{"compound": "baddeleyite-type HfO2", "system": "Ir_{Hf} defect, charge -1, atom: Hf with 7 O at 2.04 to 2.28 Å, 3.6 Å from the defect", "method": "r²SCAN ΔSCF", "remark": "such values missed their lab check, which had only other elements; the frozen core may make Hf's shifts 10 to 20% too large", "binding-energy shift of the Hf 4f photoemission peak from its position in the defect-free material [eV]": -0.45, "Hf 4f initial-state CLS vs. defect-free bulk [eV]": -0.40, "final-state relaxation contribution to the Hf 4f BE shift from the perfect-lattice value [eV]": -0.05}